Calculated properties

## the reaction AlH2(N(CH3)3)* → AlH2* + N(CH3)3* on Pt(111)
r²SCAN+rVV10//rev-vdW-DF2 results
remark: the same calculation in rev-vdW-DF2 missed its lab check; a pose with a barely broken bond is lower; the path may rise further; only an estimate, as no saddle converged; further bonds break past the saddle
Ea from the adsorbed reactant: 0.25 eV

## surface reaction SiH₃CH₃(a) → CH₃(a) + SiH₃(a) on Si-terminated Mo₃Si(110) with Br preadsorbed at 7.4 atoms nm⁻², 1.35 nm² surface supercell
r²SCAN+rVV10//rev-vdW-DF2 results
remark: the same calculation in rev-vdW-DF2 missed its lab check on clean surfaces' barriers
Ea from the adsorbed reactant: 1.26 eV
apparent activation energy relative to the gas-phase reactant: 1.02 eV

## reaction SiH2I2* → SiH2I* + I* on Si-terminated MnP-type RhSi(011) (axes b < a < c) precovered with 4.4 CH2CHCH2 per nm², 1.58 nm² surface supercell
rev-vdW-DF2 results
remark: this method missed its lab check on clean surfaces' barriers; the layer rearranges into a higher form than its reference, and a lower one may exist; a lower path may have been missed; the saddle is mainly another motion than the bond's breaking
Ea from the adsorbed reactant: 1.87 eV
reverse activation barrier from the separately adsorbed products: 2.26 eV
apparent activation energy relative to the gas-phase reactant: 1.40 eV

## MoCl₅(ads) → MoCl₄(ads) + Cl(ads) on Mo(110) at a CO precoverage of 5.3 nm⁻², 1.12 nm² surface supercell
rev-vdW-DF2 results
remark: this method missed its lab check on clean surfaces' barriers; an adsorbed state may be short-lived; it may split as it lands
Ea from the adsorbed reactant: 0.16 eV

## reaction CO* → C* + O* on Al/Cu-terminated θ-CuAl2(101)
rev-vdW-DF2 results
remark: this method missed its lab check
Ea from the adsorbed reactant: 0.57 eV
apparent activation energy relative to the gas-phase reactant: -0.13 eV

## the reaction Ti(CH3)Cl3* → TiCl3* + CH3* on Si-terminated C54-TiSi2(111) precovered with 17.6 H per nm², 1.36 nm² cell
rev-vdW-DF2 results
remark: this method missed its lab check on clean surfaces' barriers; the surface itself rearranges; the layer rearranges into a higher form than its reference, and a lower one may exist; it may split as it lands; the layer has a lower arrangement that the search missed; the barrier may be far too high, as the path may not begin at the reactant's lowest pose; the search may have missed a lower arrangement of the layer; may include a further rebuilding of the surface; only an estimate, as no saddle converged
Ea from the adsorbed reactant: 0.76 eV

## reaction Hf(N(CH3)2)(NH2)(Cp)* → Hf(N(CH3)2)(Cp)* + NH2* on Hf/N-terminated HfN(100)
rev-vdW-DF2 results
remark: this method missed its lab check
Ea from the adsorbed reactant: 1.12 eV

## elementary step C₂H₂* → CHC* + H* on RuSi(110) (CsCl structure, Ru/Si termination) precovered with 14.4 Si nm⁻², 0.97 nm² surface supercell
optB88-vdW//rev-vdW-DF2 results
remark: the same calculation in rev-vdW-DF2 missed its lab check on clean surfaces' barriers; the surface itself rearranges; an adsorbed state may be short-lived; the barrier may be too high, as the path starts above the reactants' lowest state; the barrier may be too low, as DFT didn't follow the whole path
Ea from the adsorbed reactant: 2.01 eV

## the reaction NiCl* → Ni* + Cl* on Ni/Si-terminated NiSi(010) (axes b < a < c)
RPBE//rev-vdW-DF2 results
remark: the saddle has no imaginary mode on a rigid slab; the saddle is mainly another motion than the bond's breaking
Ea from the adsorbed reactant: 0.14 eV

## the reaction (CH3)2NNH2* → CH3N(CH2)NH2* + H* on Rh(111) precovered with 6.0 Cl per nm², 1.01 nm² cell
r²SCAN+rVV10//rev-vdW-DF2 results
remark: the same calculation in rev-vdW-DF2 missed its lab check on clean surfaces' barriers; the slab's lower magnetic state isn't used
Ea from the adsorbed reactant: 0.64 eV
change in apparent activation energy relative to the clean surface, both measured from the gas phase: 0.17 eV

## reaction Ni(dmap)2* → Ni(CH3N(CH3)CH2C(CH3)O)(dmap)* + H* on Al-terminated Ni2Al3(10-11), dmap: 1-dimethylamino-2-propoxide
RPBE//rev-vdW-DF2 results
Ea from the adsorbed reactant: 1.49 eV
apparent activation energy relative to the gas-phase reactant: -1.95 eV

## reaction SiH3N(CH3)2* → SiH2N(CH3)2* + H* on Si-terminated PtSi(011) (axes b < a < c) precovered with 3.8 CH3 per nm², 1.58 nm² surface supercell
optB88-vdW//rev-vdW-DF2 results
remark: the same calculation in rev-vdW-DF2 missed its lab check on clean surfaces' barriers
Ea from the adsorbed reactant: 0.48 eV
change in apparent activation energy relative to the clean surface, both measured from the gas phase: 0.38 eV

## cleavage of AlH(CH₃)₂* into Al(CH₃)₂* and H* on Al/Cu-terminated η2-CuAl(001) (setting with b shortest and a longest)
RPBE//rev-vdW-DF2 results
Ea from the adsorbed reactant: 0.75 eV
apparent activation energy relative to the gas-phase reactant: -0.28 eV

## reaction HCHO* → CH₂* + O* on Ru(0001) precovered with 1.3 hfac per nm², 1.59 nm² cell, hfac: hexafluoroacetylacetonate
RPBE//rev-vdW-DF2 results
Ea from the adsorbed reactant: 0.94 eV
reverse activation barrier from the separately adsorbed products: 2.10 eV

## reaction TiO(CH3CH(CH3)O)3* → Ti(CH3CH(CH3)O)3* + O* on N/Ti-terminated TiN(100)
r²SCAN+rVV10//rev-vdW-DF2 results
remark: the same calculation in rev-vdW-DF2 missed its lab check
Ea from the adsorbed reactant: 2.73 eV

## reaction Ru(tmm)(CO)3* → Ru(CO)3* + tmm* on Al-terminated RuAl(100) precovered with 6.2 CH3 per nm², 1.61 nm² cell, tmm: trimethylenemethane
RPBE//rev-vdW-DF2 results
remark: a lower path may have been missed; DFT didn't follow the whole path; the saddle is mainly another motion than the bond's breaking; the reactant is unbound in this method, so this means little
Ea from the adsorbed reactant: 3.31 eV

## elementary step Ni(CO)₄* → Ni(CO)₃* + CO* on NiAl(110) (Al/Ni termination) precovered with 10.7 H per nm², 0.94 nm² surface supercell
optB88-vdW//rev-vdW-DF2 results
remark: the same calculation in rev-vdW-DF2 missed its lab check on clean surfaces' barriers; the layer rearranges into a higher form than its reference, and a lower one may exist; the saddle has no imaginary mode on a rigid slab
Ea from the adsorbed reactant: 0.54 eV

## the reaction Co(CH3CH(CH2)CH3)(tmeda)Cl* → Co(CH3C(CH2)CH3)(tmeda)Cl* + H* on Al/Co-terminated CoAl(110), tmeda: tetramethylethylenediamine
optB88-vdW//rev-vdW-DF2 results
remark: the same calculation in rev-vdW-DF2 missed its lab check; a bond is so stretched that an adsorbate may be little more than its pieces; the barrier may be far too high, as the path may not begin at the reactant's lowest pose
Ea from the adsorbed reactant: 0.86 eV

## reaction Sc(Me-amd)Cp2* → Sc(Me-amd)(Cp)* + (Cp)* on Sc/Si-terminated ScSi(010) (axes c < a < b), Me-amd: N,N'-dimethylacetamidinate
optB88-vdW//rev-vdW-DF2 results
remark: the same calculation in rev-vdW-DF2 missed its lab check; an adsorbate's ring lies on the surface, and has nearly left its metal
Ea from the adsorbed reactant: 0.07 eV

## reaction HfCpCl3* → HfCpCl2* + Cl* on Si-terminated HfSi(210) (axes b < c < a)
r²SCAN+rVV10//rev-vdW-DF2 results
remark: the same calculation in rev-vdW-DF2 missed its lab check
Ea from the adsorbed reactant: 0.45 eV
apparent activation energy relative to the gas-phase reactant: -2.03 eV

## reaction Ni(CO)4* → Ni(CO)3* + CO* on Ni-terminated δ-Ni2Si(100) (axes b < a < c) precovered with 13.4 Si per nm², 1.05 nm² surface supercell
r²SCAN+rVV10//rev-vdW-DF2 results
remark: the same calculation in rev-vdW-DF2 missed its lab check on clean surfaces' barriers; the surface itself rearranges
Ea from the adsorbed reactant: 0.59 eV

## the reaction Mo((CH3)3CN)2(HN(CH3)2)(NH)* → Mo((CH3)3CN)2(NH)* + HN(CH3)2* on Mo/N-terminated β-Mo2N(001)
optB88-vdW//rev-vdW-DF2 results
remark: the same calculation in rev-vdW-DF2 missed its lab check
Ea from the adsorbed reactant: 0.39 eV

## the reaction Ir(EtCp)(chd)* → Ir(EtCp)* + chd* on Ir(211) precovered with 7.7 CO per nm², 1.82 nm² cell, chd: 1,3-cyclohexadiene
optB88-vdW//rev-vdW-DF2 results
remark: the same calculation in rev-vdW-DF2 missed its lab check on clean surfaces' barriers; an adsorbate's ring lies on the surface, and has nearly left its metal; the barrier may be far too high, as the path may not begin at the reactant's lowest pose; the saddle has no imaginary mode on a rigid slab
Ea from the adsorbed reactant: 1.53 eV

## dissociation of adsorbed Si₂Cl₆ into 2 adsorbed SiCl₃ on the Si-terminated NbSi₂(101̄2) surface precovered with 13.7 Si per nm², 1.53 nm² surface supercell
optB88-vdW//rev-vdW-DF2 results
remark: the same calculation in rev-vdW-DF2 missed its lab check on clean surfaces' barriers; the layer has a lower arrangement that the search missed; DFT didn't follow the whole path
Ea from the adsorbed reactant: 0.58 eV
apparent activation energy relative to the gas-phase reactant: -0.21 eV

## SiHCl₃* dissociation to SiHCl₂* + Cl* over Si-precovered, Si-terminated tetragonal MoSi₂(112) (16.9 adatoms/nm²), 1.24 nm² surface supercell
optB88-vdW//rev-vdW-DF2 results
remark: the same calculation in rev-vdW-DF2 missed its lab check on clean surfaces' barriers; the surface itself rearranges; the layer rearranges into a lower form than its reference; the layer has a lower arrangement that the search missed; counts from the reactant's rearranged layer; the top may be too high, as its layer is in a higher form than the reactant's
Ea from the adsorbed reactant: 0.62 eV

## H elimination from adsorbed CHOH to adsorbed HCO on Si-terminated ZrSi₂(021) (lattice axes c < a < b)
rev-vdW-DF2 results
remark: this method missed its lab check
Ea from the adsorbed reactant: 0.49 eV

## surface decomposition of CNH₂* to CNH* + H* on the Si termination of Mo₅Si₃(110)
RPBE//rev-vdW-DF2 results
Ea from the adsorbed reactant: 1.74 eV